Calculated properties

We ran PBE0-D3(BJ)//ωB97X-D3(BJ) on the gas-phase dissociative ionization e⁻ + IrCp(CO) → Ir(CO) + Cp⁺ + 2 e⁻ (remark: not checked against measurements; a ground state's spin is unsure) and found that its thermodynamic threshold energy at 0 K is 11.45 eV.
When the gas-phase dissociative ionization e⁻ + BrNO → NBr⁺ + O + 2 e⁻ is calculated with B2GP-PLYP-D3(BJ)//ωB97X-D3(BJ) (remark: not checked against measurements; spin-contaminated), the thermodynamic threshold energy at 0 K is 16.00 eV.
We ran PBE0-D3(BJ)//ωB97X-D3(BJ) on dissociative ionization of gaseous Ti(NH$_2$)$_4$ by electron impact to give Ti(NH$_2$)$_3$ + NH$_2$⁺ + 2 e⁻ (remark: not checked against measurements) and found that its thermodynamic threshold energy at 0 K is 14.61 eV.
We ran B2GP-PLYP-D3(BJ)//ωB97X-D3(BJ) on the gas-phase dissociative ionization e⁻ + ZnEt(nPr) → Zn(nPr) + C2H5⁺ + 2 e⁻ (remark: not checked against measurements) and found that its thermodynamic threshold energy at 0 K is 10.82 eV.